{"compound": "InCu3O2", "space_group": "P2", "system": "(100) surface, 13.7 Å film", "method": "PBE+U", "remark": "doubtful: it includes the strain energy of another functional's geometry", "surface energy [J/m²]": 0.5}
{"compound": "CaMoO4", "space_group": "I41/a", "system": "(001) surface, 8.3 Å film", "method": "PET-OMat-S (machine-learned potential)", "surface energy [J/m²]": 0.4}
{"compound": "ThPt2Si2", "space_group": "P4/nmm", "system": "(100) facet, t_film = 8.5 Å", "method": "r2SCAN+SOC", "density of states within about 0.2 eV of the Fermi level [states/eV per atom]": 0.530}
{"compound": "Ta6GeSi", "space_group": "Pm-3", "method": "DFT-r2SCAN", "density of states within about 0.4 eV of the Fermi level [states/eV per atom]": 0.878}
{"compound": "In9AlGa2N12", "space_group": "P31m", "method": "DFT (LDA)", "volume [Å³ per atom]": 14}
{"compound": "PdNiGeSi", "space_group": "P21", "system": "Cu_Ni center, 1 in every 8 substituted", "method": "DFT-PBEsol", "density of states within about 0.4 eV of the Fermi level [states/eV per atom]": 0.346}
{"compound": "AgS", "space_group": "C2/c", "system": "(010) facet, t_film = 4.2 Å", "method": "PW91", "work function [eV]": 5.4}
{"compound": "CuAl2-type Ta2Ni", "space_group": "I4/mcm", "system": "(101) facet, t_film = 7.7 Å", "method": "PET-OMat-S (machine-learned potential)", "surface energy [J/m²]": 2.6}
{"compound": "TiPtSe2Te2", "space_group": "P-3m1", "system": "Bi_Pt center, 1 in every 4 substituted", "method": "r2SCAN+D3(BJ)", "density of states within about 0.4 eV of the Fermi level [states/eV per atom]": 0.546, "spin polarisation near the Fermi level [%]": 8.41, "net spin moment of the cell [μB]": 0.271, "largest spin moment on one atom [μB]": 0.076}
{"compound": "Li2ZnGeO4", "space_group": "C2/m", "system": "(010) facet, t_film = 7.3 Å", "method": "MACE-MPA-0 (machine-learned potential)", "surface energy [J/m²]": 1.0}
{"compound": "rhombohedral BaTiO3", "system": "F_O center, 1 in every 21 substituted", "method": "DFT-PBEsol", "substitution energy [eV]": -0.7}
{"compound": "Cu", "system": "(0001) film, ~8 Å thick, outermost Cu replaced by Pd", "method": "DFT-PBE", "density of states within about 0.2 eV of the Fermi level [states/eV per atom]": 0.420}
{"compound": "D1a WNi4", "method": "DFT (LDA)", "density of states within about 0.2 eV of the Fermi level [states/eV per atom]": 0.943}
{"compound": "In", "space_group": "P63/mmc", "system": "Sn_In center (site 2 of 2), with 25% tin", "method": "rSCAN", "density of states within about 0.4 eV of the Fermi level [states/eV per atom]": 0.453}
{"compound": "MgZnO2", "space_group": "P-6m2", "system": "(11-20) facet, t_film = 5.2 Å", "method": "HSE06@PBE", "ionization potential [eV]": 6.2}
{"compound": "HfN", "space_group": "P63mc", "system": "(11-20) surface, 6.9 Å film", "method": "DFT-PBE", "density of states within about 0.2 eV of the Fermi level [states/eV per atom]": 0.429}